{"formula": "ZnAu2SiSe4", "sg": "I-4", "xc": "r²SCAN+rVV10", "net magnetic moment μ [μB per atom]": 0.0}
{"formula": "LiMoO3(OH)·H2O", "sg": "P21", "xc": "r²SCAN+rVV10", "average volume per atom [A^3/atom]": 9}